First-principles data

LiOH (P4/nmm), neutral O-site vacancy, 24-atom supercell, referenced to the pure elements; r2SCAN+D4; formation energy: 4.36 eV
Ti5Ta3C4 (R3m), Hf substituting for Ti (site 1 of 3), 1 in 20; r²SCAN; ΔE_sub: 0.19 eV
Ni2AuCu (P4mm); HSEsol (remark: doubtful: the run may have ended in a false, metastable or unconverged electronic or spin state); total magnetic moment per atom: 0.44 Bohr magnetons per atom
(100)-oriented Cs3ReO4 surface (I-42m), 6.7 Å thin film; r²SCAN; surface energy per unit area: 0.27 J m-2
Mg4Sc5Al (P4/mmm); MACE-MPA-0 (machine-learned potential); frequency of the lowest Γ-point optical mode (negative values denote imaginary frequencies): 79.67 cm^-1
Pt4CoNiCu8 (P2/m); BEEF-vdW (remark: doubtful: it includes the strain energy of another functional's geometry); formation enthalpy: -0.02 eV/atom
Cs2As3 (Fmmm), Pb substituting for As (site 2 of 2), 1/18 substitution; r²SCAN; ΔE_sub: 0.77 eV
SrMg2PtGa (I4mm), (100) surface, 8.7 Å film; HSE06 (remark: doubtful: it includes the strain energy of another functional's geometry); surface energy per unit area: 0.86 J m-2